TaNb₅Mo₆ (0 0 1) surface (Immm, #71), t_film = 6.8 Å
functional: vdW-DF3-opt1
electronic density of states near the Fermi level (within about 0.2 eV): 1.202 states/eV per atom

YScZnIn (1 1 0) surface (F4̄3m, #216), t_film = 7.5 Å
functional: LDA
electronic density of states near the Fermi level (within about 0.2 eV): 1.101 states/eV per atom

Cu₃Al (0001) surface (P6₃/mmc, #194), t_film = 8.4 Å
functional: MGGAC
remark: doubtful
electronic density of states near the Fermi level (within about 0.2 eV): 0.358 states/eV per atom

MnCoPtGa, slab model of the (110) surface, ca. 8 Å thick, outermost cobalt exchanged for iridium
functional: r2SCAN
electronic density of states near the Fermi level (within about 0.2 eV): 0.444 states/eV per atom
degree of spin polarisation around EF: -13.80 %
maximum local spin moment: 4.096 Bohr magnetons